Crystal, Space group, Functional, Electronic contribution to the dielectric constant from r2SCAN
LiGe2S, "P-3m1, #164", DFT (r2SCAN), 11.94
Ba2GeS3F2, Pnma, DFT (r2SCAN), 3.97
In3I2Cl, "C2/m, #12", DFT (r2SCAN), 8.14
Ba3Zr2S7, "I4/mmm, #139", DFT (r2SCAN), 7.08
SrLa4Ti4O15, P3c1, DFT (r2SCAN), 5.28
Ca2Ga2O5, "Ima2, #46", DFT (r2SCAN), 3.62
LiSbO3 (lithium antimonate), "R3c, #161", DFT (r2SCAN), 3.92
Cu2ZnSiSe4 (copper zinc silicon selenide), "Pmn21, #31", DFT (r2SCAN), 8.03
HgIn2Se2, "P-6m2, #187", DFT (r2SCAN), 7.36
LiIn3Br6, P21/c, DFT (r2SCAN), 4.65
antiperovskite Ca3PbO, -, DFT (r2SCAN), 18.79
Cd(OH)Br, R3m, DFT (r2SCAN), 3.83